First-principles data

Zr3Sc4O12 in #1 by r2SCAN meta-GGA -> mean Bader charge (Sc) 2.12 e, mean Bader charge (Zr) 2.67 e, mean Bader charge (O) -1.37 e